crystal & space group & system & functional & remark & result & experiment \\
\hline
FeZr$_7$Mo$_8$O$_{32}$ & C2 & - & r2SCAN+U & - & maximum local magnetic moment 3.93 Bohr magnetons; saturation magnetic polarisation J$_s$ 0.23 T; energy change from FM to the most stable non-FM ordering -9 meV per magnetic atom & - \\
pyrochlore lutetium titanate & Fd$\bar{3}$m & - & r2SCAN+rVV10 & - & average volume per atom 11 Å3/atom & - \\
BS & R3m & - & hybrid DFT (HSE06) & - & computed energy gap 2.9 eV & BS (rhombohedral (r-BS), R-3m): optical gap 3.1 eV (powder, absorption onset at 400 nm, p-type, UV-vis absorption) \\
Mg$_2$AlSbN$_4$ & Pmn2$_1$ & - & hybrid DFT (HSE06) & - & net magnetization 0.0 μ_B/atom & - \\
beryllium arsenide & I4$_1$/acd & non-spin-polarized & r2SCAN+rVV10 & - & average volume per atom 15 Å3/atom & - \\
Ni2ScSbO6 & R3 & - & DFT (r2SCAN) & - & K$_0$ 192 GPa & - \\
CaSnCl$_4$ & C2/m & - & HSE06+D3 & - & average volume per atom 28 Å3/atom & - \\
cubic perovskite barium stannate & - & - & derived from HSE06, and from the study of self-trapping (r2SCAN+rVV10, with the carrier's self-interaction removed), with any spin-orbit correction & - & computed bandgap with any SOC correction, minus the depth of the hole polaron level 1.69 eV & - \\
RbFe$_2$P$_2$ & I4/mmm & $\mathrm{N_{i}}$ center & DFT (r2SCAN) & - & single-atom nitrogen binding energy in the host -1.36 eV; relaxation volume Ω$_{rel}$ of an interstitial nitrogen atom 10.7 Å3; change in the cell's net magnetic moment due to a single nitrogen interstitial 1 Bohr magnetons & - \\
ScTe$_4$ & P4/mcc & - & r2SCAN+rVV10 & - & net magnetization 0.0 μ_B/atom & - \\
Ta$_3$Al & Pm$\bar{3}$n & - & r2SCAN+rVV10 & - & average volume per atom 17 Å3/atom & - \\
ditantalum silicide(133) surface & Fddd & - & DFT (r2SCAN) & - & surface energy per unit area 2.6 J/m^2 & - \\
In4As3P & Pmm2 & As vacancy & the study of a defect in DD-RSH-CAM (in r2SCAN+rVV10's lattice) & - & donor level below the CBM (DD-RSH-CAM) 0.01 eV & - \\
PrInS2 & R-3m & - & hybrid DFT (HSE06) & 4f levels left out & computed energy gap 1.5 eV & - \\
Sc$_2$Ti$_2$O$_7$ & Fd$\bar{3}$m & - & r2SCAN+D4 & - & density 4.24 g/cm³; ΔE vs. competing phases 79 meV per atom & - \\
Pr2GeAs & Cmcm & - & DFT (r2SCAN) & - & formation energy from the elements -1.3 eV per atom & - \\
TlCu$_{15}$Zn$_8$Ge$_8$S$_{32}$ & P$\bar{4}$ & - & r2SCANh & - & average volume per atom 19 Å3/atom & - \\
Ce3GeO8 & I-42m & (102) surface & DFT (r2SCAN) & - & surface energy per unit area 1.0 J/m^2 & - \\
corundum-type gallium oxide & - & - & DD-RSH-CAM with spin-orbit coupling & - & computed bandgap difference (lowest direct − fundamental, DD-RSH-CAM) 0.21 eV & - \\
Sc$_2$FeIr$_5$B$_2$(110) surface & P4/mbm & - & DFT (r2SCAN) & - & surface energy per unit area 2.5 J/m^2 & - \\
B2 rhodium aluminide(110) surface & Pm$\bar{3}$m & - & DFT (r2SCAN) & - & E$_{vac}$ − E$_F$ 4.9 eV & - \\
Mg$_{32}$Si$_{15}$Bi & Im$\bar{3}$m & - & r2SCANh & - & density 2.27 g/cm³; ΔE vs. competing phases 11 meV per atom & - \\
LuTiO$_3$Br & C2/m & - & hybrid DFT (HSE06) & - & average volume per atom 15 Å3/atom & - \\
Pd$_3$Sb(001) surface & Pmmn & - & DFT (r2SCAN) & - & E$_{vac}$ − E$_F$ 4.8 eV & - \\